Compound	Symmetry	System	Method	Lattice thermal conductivity along c at 300 K by the Boltzmann equation in r2SCAN [W/(m K)]
Al2BeN4Si	I-4, tetragonal	temperature: 300	r2SCAN	124.29